DFT results

* AlCNNb (P3m1), substitutional chlorine impurity at the carbon site, 1 in every 9 substituted: OFR2 D(E) averaged from about 0.4 eV below to about 0.4 eV above E_F 0.342 states/eV per atom
* NbIr (Pmma), (001) surface, 9.6 Å film: DFT-r2SCAN (remark: doubtful) D(E) averaged from about 0.4 eV below to about 0.4 eV above E_F 0.859 states/eV per atom
* TaIrCoAl (P4mm), Ti substituting for Ta, 1 in 8: DFT-PBEsol D(E) averaged from about 0.4 eV below to about 0.4 eV above E_F 0.657 states/eV per atom
* Ca3TaO6 (R-3), neutral Ca-on-Ta antisite (site 2 of 2), 40-atom cell: DFT-r2SCAN D(E) averaged from about 0.4 eV below to about 0.4 eV above E_F 1.024 states/eV per atom
* C14 Laves phase Co2Nb, substitutional iridium impurity at the cobalt site (site 1 of 2), 1 in every 24 substituted: DFT-r2SCAN D(E) averaged from about 0.4 eV below to about 0.4 eV above E_F 1.148 states/eV per atom, spin polarization P close to the Fermi level -18.10 %, total spin moment per cell 43.94 μB, maximum spin magnetic moment on a single atom 1.834 μB
* MgY3N (Pm-3m): DFT-PBEsol D(E) averaged from about 0.4 eV below to about 0.4 eV above E_F 0.902 states/eV per atom
* VPt4 (C2/m), W substituting for V, 1 in 6: SG4 D(E) averaged from about 0.4 eV below to about 0.4 eV above E_F 1.103 states/eV per atom
* Mo3Si2V3 (R32): r2SCAN+D3(BJ) D(E) averaged from about 0.4 eV below to about 0.4 eV above E_F 0.454 states/eV per atom
* AuCa2Cu3Ge4 (P-4m2), neutral vacancy on the calcium sublattice, supercell of 30 atoms: DFT-r2SCAN D(E) averaged from about 0.4 eV below to about 0.4 eV above E_F 0.406 states/eV per atom
* Ba2La4As3N2 (I4/mmm), neutral N vacancy, 33-atom cell: DFT-r2SCAN D(E) averaged from about 0.4 eV below to about 0.4 eV above E_F 0.392 states/eV per atom
* Cr31Sb (I-4m2): DFT-HSE06 D(E) averaged from about 0.4 eV below to about 0.4 eV above E_F 0.458 states/eV per atom
* beta-molybdenum diboride (R-3m): HSEsol D(E) averaged from about 0.4 eV below to about 0.4 eV above E_F 0.235 states/eV per atom
* Ca5Mg (P4/mmm): HSE12s D(E) averaged from about 0.4 eV below to about 0.4 eV above E_F 0.860 states/eV per atom
* PtNi4 (I4/m): HSE12 (remark: doubtful: the cells may be in different spin or electronic states, so their differences needn't come from the stated change) D(E) averaged from about 0.4 eV below to about 0.4 eV above E_F 0.283 states/eV per atom, spin polarization P close to the Fermi level -36.16 %, maximum spin magnetic moment on a single atom 1.118 μB
* Co2Ni2RuSi10 (I4/mmm): DFT-HSE06 D(E) averaged from about 0.4 eV below to about 0.4 eV above E_F 0.233 states/eV per atom, arithmetic mean of the Voigt and Reuss shear moduli 68.21 GPa, Hill Young's modulus E_H 182.8 GPa, elastic stiffness constant C11 284.5 GPa, elastic stiffness constant C12 109.9 GPa, elastic stiffness constant C13 167.3 GPa
* Ti6BP2 (P-62m), neutral H interstitial, 27-atom cell: DFT-r2SCAN D(E) averaged from about 0.4 eV below to about 0.4 eV above E_F 0.420 states/eV per atom
* HfN2Sc (R-3m), neutral vacancy on the hafnium sublattice, supercell of 28 atoms: r2SCAN+rVV10 D(E) averaged from about 0.4 eV below to about 0.4 eV above E_F 0.153 states/eV per atom
* Ga2ScZn2 (I4/mmm), substitutional silicon impurity at the gallium site, 1 in every 10 substituted: r2SCAN+SOC D(E) averaged from about 0.4 eV below to about 0.4 eV above E_F 0.236 states/eV per atom
* AlCa6Mg5 (C2/m): DFT-r2SCAN D(E) averaged from about 0.4 eV below to about 0.4 eV above E_F 0.674 states/eV per atom
* AlC2HfNb2 (P63/mmc): DFT-PBEsol D(E) averaged from about 0.4 eV below to about 0.4 eV above E_F 0.304 states/eV per atom
* Au2InZn2 (I4/mmm), substitutional lead impurity at the indium site, 1 in every 5 substituted: DFT-PBEsol D(E) averaged from about 0.4 eV below to about 0.4 eV above E_F 0.299 states/eV per atom
* C3SbTi4 (P63/mmc), substitutional phosphorus impurity at the carbon site (site 1 of 2), 5.56% P-doped: DFT-r2SCAN D(E) averaged from about 0.4 eV below to about 0.4 eV above E_F 0.427 states/eV per atom
* CCoPdY2 (P4/mmm), substitutional cadmium impurity at the palladium site, 1 in every 6 substituted: DFT-PBEsol D(E) averaged from about 0.4 eV below to about 0.4 eV above E_F 0.484 states/eV per atom
* AlInSb2 (Cm), substitutional silicon impurity at the indium site, 1 in every 9 substituted: DFT-r2SCAN D(E) averaged from about 0.4 eV below to about 0.4 eV above E_F 0.377 states/eV per atom
* Ge5Sn (P-4m2), substitutional phosphorus impurity at the germanium site (site 3 of 6), 1 in every 20 substituted: DFT-r2SCAN D(E) averaged from about 0.4 eV below to about 0.4 eV above E_F 0.151 states/eV per atom
* Bi2GaHf3Zr3 (P-62m), neutral hafnium-on-zirconium antisite, supercell of 27 atoms: DFT-PBEsol D(E) averaged from about 0.4 eV below to about 0.4 eV above E_F 0.425 states/eV per atom
* BFe6Ga2 (P31m), substitutional tin impurity at the gallium site, 1 in every 6 substituted: DFT (LDA) D(E) averaged from about 0.4 eV below to about 0.4 eV above E_F 0.859 states/eV per atom, spin polarization P close to the Fermi level -38.38 %, total spin moment per cell 37.96 μB, maximum spin magnetic moment on a single atom 2.290 μB
* CrTiCN (P-1): DFT-PBEsol D(E) averaged from about 0.4 eV below to about 0.4 eV above E_F 0.479 states/eV per atom, maximum spin magnetic moment on a single atom 1.703 μB
* Cu2GeSeTe2 (Cmc21), neutral Ge-on-Se antisite, 36-atom cell: DFT-PBEsol (remark: doubtful: it relaxed to a cell whose proportions differ from the given one's by over 8%) D(E) averaged from about 0.4 eV below to about 0.4 eV above E_F 0.322 states/eV per atom
* Ag6Sn2Sr (P4/mmm): DFT-HSE06 D(E) averaged from about 0.4 eV below to about 0.4 eV above E_F 0.253 states/eV per atom
* C3Ge5Si5Sn3 (Pm), neutral vacancy on the silicon sublattice (site 2 of 5), supercell of 32 atoms: rev-vdW-DF2 D(E) averaged from about 0.4 eV below to about 0.4 eV above E_F 0.160 states/eV per atom
* Hf2Mg3Sb8SrZr2 (C2/m): DFT-HSE06 (remark: doubtful) D(E) averaged from about 0.4 eV below to about 0.4 eV above E_F 0.186 states/eV per atom